{"formula": "Ir2AuZn3", "sg": "P4/mmm", "case": "(110) surface, 8.7 Å film", "xc": "HSE06", "N(E) within ~0.2 eV of EF [states/eV per atom]": 0.294}
{"formula": "L12 TiIr3", "case": "tungsten-on-iridium substitution, 1 out of 24", "xc": "PBEsol", "N(E) within ~0.4 eV of EF [states/eV per atom]": 0.719}
{"formula": "SiSe", "sg": "Cmc21", "case": "sheet, 3 layers", "xc": "r²SCAN+D4", "energy of cleavage [J m-2]": 0.2}
{"formula": "Nb2MoCo", "sg": "Fm-3m, #225", "case": "(110) slab, thickness t = 8.8 Å", "xc": "rev-vdW-DF2", "net magnetization [μB/atom]": 0.1}
{"formula": "RbCrI3", "sg": "C2/m", "xc": "r²SCAN+rVV10", "net magnetization [μB/atom]": 0.8}
{"formula": "hafnium diboride", "sg": "P-3m1, #164", "case": "tin-on-hafnium substitution, 1 out of 18", "xc": "TM", "N(E) within ~0.4 eV of EF [states/eV per atom]": 0.115}
{"formula": "InGa2AlAs4", "sg": "Pm, #6", "case": "neutral arsenic vacancy (next to 2 Al, 1 Ga and 1 In), supercell size: 32 atoms, reference: pure elements", "xc": "r2SCAN", "defect formation energy [eV]": 3.3}
{"formula": "Rb4KI5", "sg": "Immm, #71", "case": "neutral interstitial hydrogen atom, supercell size: 30 atoms, reference: pure elements", "xc": "PBEsol", "defect formation energy [eV]": 2.1}
{"formula": "Zr5Ir3", "sg": "P6_3/mcm, #193", "case": "nickel-on-iridium substitution, 1 out of 12", "xc": "BEEF-vdW", "remark": "doubtful: it includes the strain energy of another functional's geometry", "ΔE_sub [eV]": 1.3}
{"formula": "SrMgAgSn2", "sg": "I-4m2", "case": "(100) surface, 11.5 Å film", "xc": "PBEsol", "surface energy [J m-2]": 0.8}
{"formula": "stannite Cu2HgSiTe4", "case": "carbon-on-silicon substitution, 1 out of 4", "xc": "r2SCAN", "ΔE_sub [eV]": 3.5}
{"formula": "HfSnS2Se2", "sg": "C2/m", "case": "Cl substituting for S (next to 3 Sn), 1 in 8", "xc": "rVV10", "remark": "doubtful: it relaxed to a cell whose proportions differ from the given one's by over 8%", "ΔE_sub [eV]": -0.7}
{"formula": "YAlGe2O7", "sg": "C2, #5", "case": "neutral germanium vacancy, 33-site supercell", "xc": "GW (G₀W₀@r²SCAN)", "calculated widest DOS gap near the Fermi level EF [eV]": 2.138, "calculated energy separation between the highest filled and lowest empty states [eV]": 2.002}
{"formula": "SrCaIn2Al2Se8", "sg": "P422, #89", "xc": "PBEsol", "formation energy from the elements [eV atom⁻¹]": -1.1}
{"formula": "Na2MoCl2F4", "sg": "C2/m, #12", "xc": "LDA", "remark": "doubtful: it includes the strain energy of another functional's geometry", "Na2MoF6–Na2MoCl6 mixing energy (P-31m endmembers as reference) [meV per atom]": -6.373}
{"formula": "La2CuSi2", "sg": "C2/m, #12", "case": "gallium-on-silicon substitution (3-fold site), 1 out of 12", "xc": "AM05", "N(E) within ~0.4 eV of EF [states/eV per atom]": 0.674}
{"formula": "Sr2In4O7N", "sg": "P1, #1", "case": "widely separated impurity pair", "xc": "vdW-DF-C09", "remark": "doubtful: it includes the strain energy of another functional's geometry", "pairwise interaction energy ΔE_int (positive = repulsive) [eV]": 0.001}
{"formula": "iridium dinitride", "sg": "P2_1/c, #14", "case": "beryllium-on-nitrogen substitution (site 1 of 2), 1 out of 24", "xc": "r2SCAN", "ΔE_sub [eV]": 1.6}
{"formula": "Cs2SrMnBr6", "sg": "P-3m1, #164", "case": "neutral interstitial lithium atom, 30-site supercell", "xc": "r²SCAN+rVV10", "total magnetization of the cell [μ_B]": 14, "largest single-site spin moment (m_max) [μ_B]": 4.609}
{"formula": "InGaSeTe", "case": "I substituting for Se in a sheet, 1 in 9", "xc": "PBEsol", "remark": "doubtful", "total magnetization of the cell [μ_B]": 0.335, "largest single-site spin moment (m_max) [μ_B]": 0.012}
{"formula": "Mg3MoO6", "sg": "R3", "case": "neutral Mg-on-Mo antisite, 70-atom cell, from the pure elements", "xc": "HSE06", "remark": "doubtful: it includes the strain energy of another functional's geometry", "defect formation energy [eV]": 9.1}
{"formula": "Li2PdSb", "sg": "F-43m, #216", "case": "neutral lithium vacancy (next to 4 Li and 4 Pd), supercell size: 32 atoms, reference: pure elements", "xc": "PET-OMAD-S (machine-learned potential)", "defect formation energy [eV]": 1.3}
{"formula": "Zr4CrZn3", "sg": "P4/mmm, #123", "case": "(110) slab, thickness t = 11.6 Å", "xc": "LDA", "calculated energy gap [eV]": 0.0}
{"formula": "RhPt3", "sg": "R-3m, #166", "xc": "vdW-DF-cx", "N(E) within ~0.2 eV of EF [states/eV per atom]": 1.837, "Fermi velocity averaged over the Fermi surface [10⁵ m/s]": 3.569}